1. pyrochlore Er₂Ge₂O₇: DD-RSH-CAM (remark: 4f levels left out) computed DD-RSH-CAM minimum direct gap minus fundamental gap 0.07 eV